First-principles data

* V2Os [I4/mmm, #139]: DFT (PBEsol) bulk resistivity at room temperature 8.8 μΩ-cm
* CsCl-type cesium fluoride [Pm-3m, #221]: r2SCAN+rVV10 net magnetization 0.00 μB/atom
* In2AlF9 [P321]: r2SCAN meta-GGA net magnetization 0.00 μB/atom
* CuAu2NbS4 [P-42m, #111]: r2SCAN meta-GGA net magnetization 0.00 μB/atom
* Sr2ScVO6 [C2/m, #12]: DFT (PBEsol) low-frequency dielectric constant 170.9
* Na2InPb [Pmmm, #47]: r2SCAN+rVV10 net magnetization 0.00 μB/atom
* Sc2RuTe2 [I-42d, #122]: HSE06 hybrid DFT calculated band gap 0.00 eV
* NaBaBi [P-62m, #189]: r2SCAN+rVV10 density ρ 5.61 g cm⁻³, formation energy with respect to competing phases -80 meV per atom, cohesive energy E_c 2.94 eV per atom